{"compound": "orthorhombic Zn8CuPd4", "space_group": "Pmm2, no. 25", "method": "r2SCAN", "closest Cu–Zn contact distance [angstrom]": 2.34, "shortest Zn–Zn bond length [angstrom]": 2.55, "closest Pd–Zn contact distance [angstrom]": 2.56}
{"compound": "orthorhombic Rb4OIBr", "space_group": "Cmcm, no. 63", "method": "r2SCAN+rVV10", "density of states effective mass for electrons [mₑ]": 0.38, "300 K effective density of conduction-band states NC [cm⁻³]": 5.9e+18, "gap to the next-higher conduction band [eV]": 1.28, "effective hole mass [mₑ]": 1.5, "m*_DOS,h [mₑ]": 5.8, "effective density of states for holes at room temperature [cm⁻³]": 3.5e+20}
{"compound": "hexagonal MnTaP", "space_group": "P-62m, no. 189", "method": "r2SCAN", "saturation magnetization [T]": 0.21, "spin polarisation at the Fermi level [%]": 6}
{"compound": "CrRhGa2", "space_group": "Fm-3m", "method": "r2SCAN + SOC", "orbital moment of Cr for a-axis magnetisation [μB]": -0.009, "orbital moment of Rh for a-axis magnetisation [μB]": -0.003}
{"compound": "tetragonal Ruddlesden-Popper Sr3Hf2O7", "space_group": "I4/mmm", "method": "r2SCAN + SOC", "SOC-induced valence-band spin splitting [meV]": 0.00, "k-linear spin-splitting coefficient of the valence band [eV Å]": 0.00, "spin splitting ΔCB [meV]": 0.00, "conduction-band spin-splitting constant α [eV Å]": 0.00}
{"compound": "orthorhombic Al7Ga2Y3", "space_group": "Cmmm, no. 65", "method": "r2SCAN", "number of 3p electrons per aluminum atom in filled states": 2.1, "centre of gravity of the occupied Al 3p states with respect to the Fermi energy [eV]": -3.27}
{"compound": "rhombohedral AgCuPd2Mg4", "space_group": "R-3m, no. 166", "method": "r2SCAN", "magnitude of CQ(Cu) [MHz]": 0.393, "highest zero-field quadrupole resonance frequency of the Cu nuclei [MHz]": 0.196, "Vzz at the Ag nucleus [×10²¹ V/m²]": -0.22, "η of the EFG at Ag": 0.00}
{"compound": "monoclinic PtHoF7", "space_group": "P21/c, no. 14", "method": "r2SCAN", "mh at 12° to the (100) plane normal [mₑ]": 4.8, "m*h,b [mₑ]": 9.3, "effective hole mass along a direction tilted 12° from the c axis [mₑ]": 12}
{"compound": "trigonal In2Pd3Sc", "space_group": "P-3m1, no. 164", "method": "r2SCAN", "unscreened Drude plasma frequency ħω_p [eV]": 5.08, "minimum unscreened ħω_p over polarizations [eV]": 4.50, "lowest plasmon energy [eV]": 11.98, "localized surface plasmon resonance quality factor −ε1/ε2 at 633 nm": 0.27, "solar absorptivity of the opaque material [%]": 39, "visible transmittance T_vis at a film thickness of 10 nm [%]": 41}
{"compound": "trigonal CaAg2Rb3Cl9", "space_group": "P-3m1, no. 164", "method": "r2SCAN+rVV10", "(ρλ)_max (worst transport axis) [×10⁻¹⁶ Ω m²]": 213}
{"compound": "monoclinic Co2AgAc3O9", "space_group": "Cc, no. 9", "method": "r2SCAN+U", "conduction-band effective mass [mₑ]": 2.90}
{"compound": "NaFe4Mo5O20", "space_group": "P-1", "method": "r2SCAN+U", "ΔE_hull [meV per atom]": 9, "calculated density [g/cm³]": 4.04}
{"compound": "tetragonal GaRuEu", "space_group": "P4/nmm, no. 129", "method": "r2SCAN", "mean Bader effective charge QB of Eu [e]": 1.19, "mean Bader effective charge QB of Ru [e]": -0.87, "mean Bader effective charge QB of Ga [e]": -0.32}
{"compound": "orthorhombic ZnIr3RhB3", "space_group": "Pmmm, no. 47", "method": "r2SCAN", "ε2 at 3 eV excluding the intraband (Drude) term": 15, "ε2 at 5 eV excluding the intraband (Drude) term": 11}
{"compound": "tetragonal AlPd4Sc5", "space_group": "P4/mmm, no. 123", "method": "r2SCAN", "average QTAIM atomic volume of Sc [Å3]": 11.2, "average QTAIM atomic volume of Pd [Å3]": 25.2, "average QTAIM atomic volume of Al [Å3]": 25.3}
{"compound": "triclinic PdNiAg2F6", "space_group": "P-1, no. 2", "method": "r2SCAN+U", "C45 [GPa]": 0.1, "C46 [GPa]": -0.1, "C56 [GPa]": -1.7}
{"compound": "hexagonal Sn3IrCo2Sc3", "space_group": "P-62m, no. 189", "system": "Mössbauer signal from 193Ir nuclei", "method": "r2SCAN", "chemical isomer shift of Ir relative to iridium metal [mm/s]": 0.31}
{"compound": "tetragonal SnFeSc2C", "space_group": "P4/mmm, no. 123", "method": "r2SCAN", "optical reflectivity R at 450 nm [%]": 44, "optical reflectivity R at 550 nm [%]": 44, "optical reflectivity R at 633 nm [%]": 44, "optical reflectivity R at 650 nm [%]": 45}
{"compound": "ZnAlF6", "space_group": "R-3", "method": "r2SCAN", "position of the reflectivity dip [nm]": 460, "minimum reflectance of the dip [%]": 0.0}
{"compound": "triclinic C16H8BrClF3NO", "space_group": "P-1, no. 2", "method": "r2SCAN+rVV10", "number of 2p electrons per nitrogen atom in filled states": 3.6, "centre of gravity of the occupied N 2p states with respect to the top of the valence band [eV]": -4.36, "number of 4p electrons per bromine atom in filled states": 5.0, "centre of gravity of the occupied Br 4p states with respect to the top of the valence band [eV]": -3.19, "number of 3p electrons per chlorine atom in filled states": 5.1, "centre of gravity of the occupied Cl 3p states with respect to the top of the valence band [eV]": -3.78}
{"compound": "monoclinic IrAg2O5", "space_group": "C2/c, no. 15", "method": "r2SCAN", "mean Bader effective charge QB of Ag [e]": 1.01, "mean Bader effective charge QB of Ir [e]": 2.31, "mean Bader effective charge QB of O [e]": -0.87}
{"compound": "hexagonal Rh2YSi", "space_group": "P63/mmc, no. 194", "method": "r2SCAN", "number of 4d electrons per yttrium atom in filled states": 2.0, "centre of gravity of the occupied Y 4d states with respect to the Fermi energy [eV]": -2.53, "number of 4d electrons per rhodium atom in filled states": 8.4, "centre of gravity of the occupied Rh 4d states with respect to the Fermi energy [eV]": -2.86, "number of 3p electrons per silicon atom in filled states": 2.7, "centre of gravity of the occupied Si 3p states with respect to the Fermi energy [eV]": -4.09}
{"compound": "orthorhombic AgSb5O13", "space_group": "Cmcm, no. 63", "method": "r2SCAN", "mean Bader effective charge QB of Ag [e]": 0.79, "mean Bader effective charge QB of Sb [e]": 3.11, "mean Bader effective charge QB of O [e]": -1.26}
{"compound": "tetragonal Pd4BaSi2", "space_group": "P42/mnm, no. 136", "method": "r2SCAN", "g(EF) [per eV per atom]": 0.64}
{"compound": "tetragonal In2AuPd2", "space_group": "P4/mbm, no. 127", "method": "r2SCAN", "average QTAIM atomic volume of Pd [Å3]": 18.0, "average QTAIM atomic volume of Au [Å3]": 22.3, "average QTAIM atomic volume of In [Å3]": 16.4}
{"compound": "monoclinic Zn3SbI3", "space_group": "Pm, no. 6", "method": "r2SCAN+rVV10", "density of states effective mass for electrons [mₑ]": 0.23, "300 K effective density of conduction-band states NC [cm⁻³]": 2.7e+18, "gap to the next-higher conduction band [eV]": 0.20, "effective hole mass [mₑ]": 0.33, "m*_DOS,h [mₑ]": 0.69, "effective density of states for holes at room temperature [cm⁻³]": 1.4e+19}
{"compound": "C10H8O6Pb", "space_group": "C2/c", "method": "r2SCAN+rVV10", "C11 [GPa]": 44.2, "C12 [GPa]": 12.6, "C13 [GPa]": 22.3, "C22 [GPa]": 35.1, "C23 [GPa]": 16.9, "C33 [GPa]": 70.7}
{"compound": "monoclinic MgSiS3", "space_group": "P21/m, no. 11", "method": "r2SCAN+rVV10 shifted to the HSE06 gap", "optical absorption edge at 1 μm⁻¹ (direct transitions only) [eV]": 3.31, "computed E_onset − Eg [eV]": 0.31, "optical absorption edge at 10 μm⁻¹ (direct transitions only) [eV]": 4.78, "optical absorption coefficient for vertical transitions at a wavelength of 589 nm [per μm]": 0.00, "theoretical maximum power conversion efficiency of a 0.5 μm thick solar cell from direct absorption [%]": 1.7}
{"compound": "Ta6Mo", "space_group": "R-3m", "method": "r2SCAN", "absorption cross section per unit volume of a small sphere in water from 400 to 700 nm [μm²/μm³]": 15, "absorption cross section per unit volume of a small sphere in water from 700 to 1350 nm [μm²/μm³]": 5.2}
{"compound": "monoclinic Ti2GaBiS6", "space_group": "P21/m, no. 11", "method": "HSE06", "computed smallest direct gap [eV]": 1.02}
{"compound": "orthorhombic Ni2Hf2Si3", "space_group": "Cmcm, no. 63", "method": "r2SCAN", "unscreened Drude plasma frequency ħω_p [eV]": 2.45, "minimum unscreened ħω_p over polarizations [eV]": 1.81, "lowest plasmon energy [eV]": 19.34, "solar absorptivity of the opaque material [%]": 46, "visible transmittance T_vis at a film thickness of 10 nm [%]": 21, "spectral width of the indefinite-permittivity range [eV]": 0.00}
{"compound": "monoclinic PaBiBa2S6", "space_group": "C2/m, no. 12", "method": "r2SCAN shifted to the HSE06 gap + SOC", "refractive index in the long-wavelength limit": 2.68, "electronic dielectric constant": 7.18, "real part of the complex refractive index at 589 nm": 3.06, "long-wavelength refractive-index anisotropy": 0.047, "birefringence value (Δn) at λ = 589 nm": 0.032, "optical absorption edge at 1 μm⁻¹ (direct transitions only) [eV]": 2.40}